Q: What does vdW-DF-cx give for trigonal Ge1 In1 Te3 (space group P3̄1m, No. 162)?
A: The energy of formation is -0.2 eV per atom.

Q: What does MS0 give for tetragonal ordered WGe₀.₈Si₁.₂ (space group I4mm, No. 107) (remark: doubtful: it includes the strain energy of another functional's geometry)?
A: The energy of formation is -0.1 eV per atom.

Task: estimate the HSE06 result for monoclinic B1 C3 V6 (space group C2/m, No. 12) (remark: doubtful: it includes the strain energy of another functional's geometry).
Answer: energy of formation -0.6 eV per atom

Task: estimate the GAM result for tetragonal magnesium scandium iridium boride Mg₂Sc₂Ir₄B (space group I4/mmm, No. 139) (remark: doubtful: it includes the strain energy of another functional's geometry).
Answer: energy of formation -0.4 eV per atom

Q: What does rev-vdW-DF2 give for tetragonal intermetallic IrRhCo₂ (space group I4̄m2, No. 119) (remark: doubtful: it includes the strain energy of another functional's geometry)?
A: The energy of formation is 0.0 eV per atom.

Task: estimate the r2SCAN+SOC result for Ca2YAg (space group P4mm) (remark: doubtful: it includes the strain energy of another functional's geometry).
Answer: energy of formation -0.1 eV per atom

Q: What does HSE06 give for hexagonal intermetallic MgYRh (space group P6̄2m, No. 189) (remark: doubtful: it includes the strain energy of another functional's geometry)?
A: The energy of formation is -0.8 eV per atom.

Q: What does r2SCAN give for orthorhombic intermetallic PtAu₅Cu₆ (space group Immm, No. 71)?
A: The energy of formation is -0.1 eV per atom.

Task: estimate the MACE-MPA-0 (machine-learned potential) result for cubic intermetallic VW₃ (space group Fm3̄m, No. 225).
Answer: energy of formation -0.1 eV per atom

Q: What does HSE06 give for monoclinic intermetallic Mg₁₅Rh₃CuHg₂ (space group C2/m, No. 12)?
A: The energy of formation is -0.3 eV per atom.

Task: estimate the r2SCAN result for tetragonal ordered Hf₁.₅Ti₀.₅CrIr (space group I4mm, No. 107) (remark: doubtful).
Answer: energy of formation -0.5 eV per atom

Task: estimate the HSE06 result for tetragonal intermetallic BaYPt₂ (space group P4/mmm, No. 123) (remark: doubtful: it includes the strain energy of another functional's geometry).
Answer: energy of formation -1.1 eV per atom

Q: What does r2SCAN give for cubic intermetallic MgHfNiCu (space group F4̄3m, No. 216)?
A: The energy of formation is -0.2 eV per atom.

Q: What does SG4 give for Zr3Pt3Zn2Ga (space group Amm2) (remark: doubtful: it includes the strain energy of another functional's geometry)?
A: The energy of formation is -0.9 eV per atom.

Q: What does HSE06 give for NiCO5 (space group P1) (remark: doubtful: it includes the strain energy of another functional's geometry)?
A: The energy of formation is -0.9 eV per atom.

Q: What does LDA give for monoclinic ordered ScTa₀.₅Nb₀.₅O₄ (space group P2, No. 3) (remark: doubtful: it includes the strain energy of another functional's geometry)?
A: The energy of formation is -3.5 eV per atom.